Simulation summary

Formula  Space group  Case  Theory  Remark  Result
the reaction CH3CH(CH3)OH* → CH3CH(CH3)O* + H* on Mo(110) precovered with 2.3 (Cp) per nm²  -  1.75 nm² cell  r²SCAN+rVV10//rev-vdW-DF2  the same calculation in rev-vdW-DF2 missed its lab check on clean surfaces' barriers  forward activation barrier from the adsorbed reactant 0.26 eV
bixbyite In2O3  Ia-3, No. 206  hydrogen interstitial next to substitutional molybdenum on the indium site (H_i–Mo_In), on the In site with 6 O neighbours at a mean 2.19 Å, net spin 1 μB at charge +3 and 2 μB at charge +2  HSE06 hybrid DFT  the pair isn't bound at some charges; from an extrapolated curve; such values missed their lab check  energy released on relaxing charge state +2 from the equilibrium geometry of charge state +3 to its own 1.07 eV; Huang–Rhys factor in charge state +2, starting from the geometry of charge state +3 24
amorphous In-Ga oxide (In:Ga = 1:2)  -  In atom (with a share of the trapped electrons; neighbours O at 2.16, 2.23, 2.31, 2.31 and 2.51 Å; nearest metal Ga at 2.61 Å; 3.75 Å from the defect) at interstitial H (charge -1; as a hydroxyl; nearest metals Ga at 2.3 Å, In at 2.5 Å, In at 2.5 Å, In at 2.8 Å and Ga at 3.1 Å)  r²SCAN ΔSCF  not checked against measurements; a learned potential made the glass; metals trap two of the electrons, and in HSE06 such forms are almost never as stable as charge +1; includes a lasting rearrangement of the glass; without the cell's charged background, about 0.2 eV higher per unit of positive charge  ΔBE(In 3d) relative to the In mean in the defect-free film -0.37 eV
ZnO  P63mc  Zn vacancy at the threading screw (c-type) dislocation, Burgers vector [0001], line along [0001], lowest core structure found, one defect per 10.4 Å of line  HSE06 on r²SCAN geometries  not checked against measurements  ε(-1/-2) − E_VBM in the bulk 0.91 eV
amorphous In-Ga-Zn-O (In:Ga:Zn = 5:1:6)  -  O atom (bonded to 2 In, 1 Ga and 1 Zn; 3.08 Å from the defect) at an O vacancy holding one H (charge +1; as H on metal; the missing O was bonded to 2 In and 1 Ga; nearest metals Ga at 1.8 Å, In at 2.5 Å, In at 2.5 Å, Zn at 3.2 Å and In at 3.6 Å)  HSE06 on r²SCAN geometries  such values missed their lab check; a learned potential made the glass  ¹⁷O quadrupolar coupling constant C_Q 3.61 MHz
H-terminated Si0.5Ge0.5(100)-(2×1) with one H per dimer atom  -  etch step (*Ge)2(*SiH)Ge• + HCl(g) → (*Ge)2(*SiH)GeCl + H(g) (the dangling bond taking Cl from HCl), 1.22 nm² cell  transition-state theory on r²SCAN+rVV10  this method missed its lab check on barriers; one random arrangement of the alloy; semilocal DFT tends to lower or remove radicals' barriers  log10(r/s⁻¹) for barrier crossing per vacant site from the gas at 1 Torr and 25 °C -7.6; log10(r/s⁻¹) for barrier crossing per vacant site from the gas at 1 Torr and 250 °C -2.4; log10(r/s⁻¹) for barrier crossing per vacant site from the gas at 1 Torr and 600 °C 0.5; log10 of the rate constant in s⁻¹ for reaction from the adsorbed state at 25 °C -1.9; log10 of the rate constant in s⁻¹ for reaction from the adsorbed state at 250 °C 4.7
IrSi  Pnma, No. 62  MnP-type structure, axes b < a < c, in shear on (001) along [010], other stresses relaxed  r2SCAN meta-GGA  -  minimum phonon frequency over q-points commensurate with a small supercell at a shear strain of 12.2% (excluding acoustic modes at Γ, imaginary given as negative) 1.81 THz
tetragonal TiBaO3  P4mm, No. 99  substitutional erbium on the barium site (Er_Ba)  DD-RSH-CAM  the perfect host is probably unstable at 0 K; this method missed its lab check; 4f levels left out  transition level ε(+/0) measured from the VBM 3.66 eV; transition level ε(+/0) measured down from the CBM 0.65 eV
amorphous InZnO_x (In/Zn = 2/1)  -  In atom (neighbours O at 2.06, 2.07, 2.13, 2.17 and 2.30 Å; nearest metal In at 3.19 Å; 2.55 Å from the defect) at interstitial H (charge +1; as a hydroxyl; nearest metals In at 2.6 Å, In at 2.6 Å, In at 2.9 Å, In at 3.4 Å and In at 3.5 Å)  LAK on r²SCAN geometries  such values missed their lab check, which had only other elements; a learned potential made the glass  ¹¹⁵In NQCC (C_Q) 282 MHz; EFG asymmetry parameter η 0.66
amorphous GaZnO_x (Ga/Zn = 1/2)  -  H atom (neighbours Zn at 1.67 Å (which has 3 O), Zn at 1.76 Å (3 O), Zn at 1.92 Å (3 O); nearest O at 2.46 and 2.78 Å; H at 2.07 Å) at an O vacancy holding two H (charge 0; as two H on metals; the missing O was bonded to 1 Ga and 3 Zn; nearest metals Zn at 2.0 Å, Ga at 2.2 Å, Zn at 2.3 Å, Zn at 2.3 Å and Ga at 3.3 Å)  LAK on r²SCAN geometries  such values missed their lab check, which had only other elements; a learned potential made the glass  C_Q (e²qQ/h) of ²H -0.047 MHz; EFG asymmetry parameter η 0.17
C54-TiSi2(001), restructured from the clean surface, after adsorbing 11.5 N per nm²  -  1.57 nm² cell  r²SCAN+rVV10  a rebuilt layer, which a real surface needn't reach  back-bond scission count per cell 37
Ge vacancy near the interface of HfO2/SiO2 on Si0.75Ge0.25(001) pseudomorphically strained to Si  -  7.3 Å into the Si0.75Ge0.25 from interface 4, the lower (001) face of Si0.75Ge0.25 against SiO2, at a site bonded to 1 Ge + 3 Si  TASK  one site in one model; shallow levels aren't counted; the defect moves or rebonds away from this site  stable charge state at the VBM of Si0.75Ge0.25 0.00 e; stable charge state for the Fermi level at the Si0.75Ge0.25 conduction band minimum -2 e
amorphous In-Zn oxide (In:Zn = 1:3)  -  O atom (of a hydroxyl; neighbours Zn at 2.04 Å (which has 4 O), Zn at 2.07 Å (4 O), In at 2.31 Å (6 O); H at 1.005 Å; 1.01 Å from the defect) at interstitial H (charge +1; as a hydroxyl; nearest metals Zn at 2.2 Å, Zn at 2.5 Å, In at 2.7 Å, In at 2.8 Å and Zn at 2.8 Å), 1 eV broadening, energy scale calibrated to ZnO's measured peak  r²SCAN with a full core hole  not checked against measurements; a learned potential made the glass  cross-section at the top of the only O K-edge NEXAFS peak 1.21 Mb
product complex of the gas-phase abstraction Co(tmeda)Cl2 + OH → Co(CH3N(CH3)CH2CHN(CH3)CH3)Cl2 + H2O  -  triplet; tmeda: tetramethylethylenediamine  PW6B95-D3(BJ)//ωB97X-D3(BJ)  not checked against measurements; spin-contaminated  enthalpy at 298 K with respect to the infinitely separated reactants -162.4 kJ/mol
Pt on Ta's site in amorphous Ni50Ta50  -  mean over sites  PBEsol on r²SCAN geometries  not checked against measurements; a learned potential made the glass; only 2 sites gave a value  substitutional defect formation energy (bulk Pt and bulk Ta reservoirs) -1.19 eV
ZnInGaO4  R3m  Ce on Ga's site, ordered model, charge +1, no free-carrier scattering, 1e20 defects/cm³, averaged over directions  PBEsol (partly with r²SCAN force constants) + T-matrix and Boltzmann transport  the same calculation in r2SCAN missed its lab check on dopants that give free carriers; the defect's scattering is probably a little low; the real, disordered material conducts heat much less well; probably a little high, from the phonon mesh  suppression of the phonon thermal conductivity at room temperature 20 %; increase in thermal resistivity at room temperature 11 m K/kW
dangling bond on a Si atom bonded to three N, with F added, near the interface of Si3N4 on the polar orientations of GaN  -  5.1 Å into the amorphous Si3N4 from interface 2, the N face, (000-1), of GaN against Si3N4  HSE06 hybrid DFT  one site in one model; shallow levels aren't counted; a lower structure may be missing  q (E_VBM ≤ E_F ≤ E_CBM, GaN) 0.00 e
SnO2  P42/mnm, No. 136  rutile-type structure, in shear on (010) along [001], other stresses relaxed  r2SCAN meta-GGA  -  volumetric strain at a shear strain of 1.4% 0.0 %; volumetric strain at a shear strain of 3.5% 0.0 %; volumetric strain at a shear strain of 7% 0.2 %; volumetric strain at a shear strain of 10.5% 0.3 %; volumetric strain at a shear strain of 14% 0.5 %; volumetric strain at a shear strain of 17.5% 0.6 %
bilayer of WSiGeN4 (N-Si-N-W-N-Ge-N from the bottom) on WSiGeN4 (N-Ge-N-W-N-Si-N from the bottom) in AbBcBbA BaAcAaB stacking  -  sites lettered from the bottom, anions in capitals  rev-vdW-DF2 with spin-orbit coupling  not checked against measurements  Γ-point valence band edge referenced to the upper vacuum level -5.689 eV; layer-projected weight of the valence band maximum (VBM) on layer 1 from the bottom 50 %; layer-projected weight of the valence band maximum (VBM) on layer 2 from the bottom 50 %; E_CBM(K) − E_vac (top side) -4.086 eV; layer-projected weight of the conduction band minimum (CBM) on layer 1 from the bottom 50 %; layer-projected weight of the conduction band minimum (CBM) on layer 2 from the bottom 50 %
amorphous InZnO_x (In/Zn = 5/1)  -  Zn atom (bonded to 3 O; to 4 O without the defect; 1.87 Å from the defect) at an O vacancy (charge 0; the missing O was bonded to 2 In and 2 Zn; nearest metals In at 1.6 Å, Zn at 1.9 Å, In at 2.2 Å, Zn at 2.7 Å and In at 3.8 Å)  HSE06 on r²SCAN geometries  such values missed their lab check; a learned potential made the glass; it may ionize in a larger cell  electric quadrupole interaction constant C_Q(⁶⁷Zn) 15.7 MHz
V2N  P-31m, No. 162  substitutional rhodium on the nitrogen site (Rh_N), the lowest of the inequivalent sites, rich limits set by the pure elements or spontaneous vacancies, ignoring other compounds  r2SCAN meta-GGA  not checked against measurements  heat of solution of bulk rhodium at the V-rich limit 2.93 eV; heat of solution of bulk rhodium at the N-rich limit 6.21 eV
CO2* dissociation to CO* + O* on the RuAl(110) surface exposing both Al and Ru  -  -  harmonic transition-state theory on rev-vdW-DF2  this method missed its lab check on barriers  log10(k_f/s⁻¹) at 200 °C 12.0; log10(k_f/s⁻¹) at 300 °C 12.2; log10(k_f/s⁻¹) at 400 °C 12.3; base-10 logarithm of the per-site reverse rate constant in s⁻¹ at 300 °C and unit coverages -2.3; common logarithm of the reaction probability per molecule striking the surface from the gas at 300 °C 0.0
gaseous TiCl3(dmae)  -  name: trichloro(2-dimethylaminoethoxo)titanium  ωB97M-V//ωB97X-D3(BJ)  -  positive-ion energy change on relaxing from the neutral's geometry (ion undergoes rearrangement) -1.88 eV; anion relaxation energy (E_relaxed − E_neutral geometry) -0.56 eV
4H-SiC  P63mc  O on C's site next to interstitial H, on the hexagonal site of C, net spin 0 μB at charge +3 and 1 μB at charge +2  DD-r²SCAN  one charge is never the lowest (negative U); the pair isn't bound at some charges  transition level ε(3+/2+) measured from the VBM 1.50 eV; transition level ε(3+/2+) measured down from the CBM 2.01 eV